{"compound": "wurtzite AlN", "space_group": "P63mc", "system": "Pt on Al's site, charge -1, spin 1, about Cs symmetry, nucleus: Al with 4 N at 1.85 to 1.91 Å, 3.03 Å from the atom with the most spin", "method": "HSE06 hybrid DFT", "remark": "the isotropic part lacks core polarization", "principal ²⁷Al hyperfine value (smallest in size) [MHz]": -2.87, "principal ²⁷Al hyperfine value (middle in size) [MHz]": -4.41, "principal ²⁷Al hyperfine value (largest in size) [MHz]": -4.55}